First-principles data

Task: estimate the PBEsol result for the Σ13 (510)[001] symmetric tilt grain boundary in rock-salt MgO (remark: not checked against measurements).
Answer: work of separation into two free surfaces 1.01 J/m^2

Task: estimate the r²SCAN-D4//ωB97X-D3(BJ) result for F-atom loss on electron ionization of gaseous InHFCl (products: InHCl⁺ + F + 2 e⁻) (remark: not checked against measurements).
Answer: thermochemical threshold E_th(0 K) 12.23 eV

Task: estimate the LAK on r²SCAN geometries result for 3C-SiC (F-43m) with Te on 1.56% of the C sites (7.6×10²⁰ cm⁻³) (periodic array of neutral dopants, at the undoped r2SCAN lattice, no spin-orbit coupling) (remark: not checked against measurements).
Answer: rigid-band E_F − E_CBM of the pure host at equal electron concentration 0.627 eV and rigid-band DOS at E_F of the host at the same n-type carrier concentration 4e+21 per eV per cm³

Q: What does harmonic transition-state theory on r²SCAN+rVV10//rev-vdW-DF2 give for the dissociation step AlH2(N(CH3)2)(ad) → AlH2(ad) + N(CH3)2(ad) on the W(110) slab (remark: the same calculation in rev-vdW-DF2 missed its lab check on barriers)?
A: The log10(k_f/s⁻¹) at 200 °C is 7.7, the log10(k_f/s⁻¹) at 300 °C is 8.7, the log10(k_f/s⁻¹) at 400 °C is 9.5, the log10 k_b (s⁻¹ per site, unit coverages) at 300 °C is 7.6 and the log10 of the probability of reaction per surface impingement from the gas at 300 °C is 0.0.

Q: What does harmonic transition-state theory on r²SCAN+rVV10//rev-vdW-DF2 give for the decomposition of chemisorbed or physisorbed CH3CHCHC(CH3)O to surface-bound CH3CCHC(CH3)O and H on Al/Sc-terminated Al3Sc(111) (remark: the same calculation in rev-vdW-DF2 missed its lab check on barriers)?
A: The log10(k_f/s⁻¹) at 200 °C is 4.9, the log10(k_f/s⁻¹) at 300 °C is 6.4, the log10(k_f/s⁻¹) at 400 °C is 7.5, the log10 k_b (s⁻¹ per site, unit coverages) at 300 °C is 3.4 and the log10 of the probability of reaction per surface impingement from the gas at 300 °C is 0.0.

Task: estimate the CCSD(T)//ωB97X-D3(BJ) result for the gas-phase dissociative electron attachment e⁻ + VOF → VF + O⁻ (remark: not checked against measurements; some of this molecule's thresholds have a large triples correction).
Answer: thermochemical threshold E_th(0 K) 5.28 eV

Task: estimate the r2SCAN result for an O dangling bond (backed by one Si) with added H near the interface of SiO2 on Si(111) (4.2 Å into the amorphous SiO2 from interface 1) (remark: one site in one model; this method missed its lab check).
Answer: O–H interatomic distance, q = 0 0.959 Å, harmonic O-H stretch wavenumber, charge state 0 3861 cm⁻¹, fundamental O-H stretch frequency (anharmonic), charge state 0 3699 cm⁻¹, harmonic vibrational frequency of the O-D stretch, charge 0 2811 cm⁻¹ and anharmonically corrected O-D stretch wavenumber for charge state 0 2724 cm⁻¹

Q: What does r²SCAN+rVV10 give for HF-adsorbed fluorinated m-ZrO2(-111) (rearranged, with surface F, 6.0 HF/nm²) (1.33 nm² cell) (remark: a rebuilt layer, which a real surface needn't reach; from a provisional projection)?
A: The average H–O ICOHP of added H bonded to 1 O is -9.09 eV and the mean BO(H–O) by ICOBI, added H bonded to 1 O is 0.72.

Task: estimate the HSE06 result for Hf-site W in monoclinic hafnium oxide (charge -2, spin 1, about C1 symmetry, nucleus: Hf with 7 O at 2.01 to 2.27 Å, 3.19 Å from the atom with the most spin) (remark: hardly checked against measurements for such a metal; this charge is never the stable one; the isotropic part lacks core polarization).
Answer: ¹⁷⁷Hf Fermi contact hyperfine interaction 10.6 MHz and b(¹⁷⁷Hf) in A∥ = a + 2b 0.28 MHz

Task: estimate the optB88-vdW//r²SCAN+rVV10 result for H2 adsorbed on TiN(111), with a full layer of O in the places of the next N, and H on one O in three (0.93 nm² cell) (remark: not checked against measurements).
Answer: energy change on adsorption of the intact molecule (negative if bound) -0.10 eV

Task: estimate the r2SCAN result for an In atom (bonded to 6 O; 2.21 Å from the defect) at an O vacancy (charge +2; the missing O was bonded to 2 In, 1 Ga and 1 Zn; nearest metals Zn at 2.0 Å, In at 2.2 Å, Ga at 2.3 Å, In at 2.6 Å and Zn at 3.1 Å) in amorphous In-Ga-Zn-O (In:Ga:Zn = 4:2:3) (remark: not checked against measurements; a learned potential made the glass; without the cell's charged background, about 0.2 eV higher per unit of positive charge; with the core hole its sign may differ).
Answer: initial-state In 1s core-level binding energy shift relative to the In average in the defect-free film 0.08 eV and initial-state In 1s core-level binding energy shift relative to the same atom in the defect-free structure 0.34 eV

Q: What does r2SCAN give for an O atom (bonded to 2 In and 2 Ga; 3.08 Å from the defect) at an O vacancy (charge +2; the missing O was bonded to 2 In and 1 Ga; nearest metals Ga at 2.5 Å, In at 2.5 Å, In at 2.6 Å, Ga at 2.7 Å and In at 3.4 Å) in indium gallium oxide (amorphous, 1 In per 1 Ga) (remark: not checked against measurements; a learned potential made the glass; without the cell's charged background, about 0.2 eV higher per unit of positive charge; with the core hole its sign may differ)?
A: The initial-state O 1s core-level binding energy shift relative to the O average in the defect-free film is 0.90 eV and the initial-state O 1s core-level binding energy shift relative to the same atom in the defect-free structure is 0.10 eV.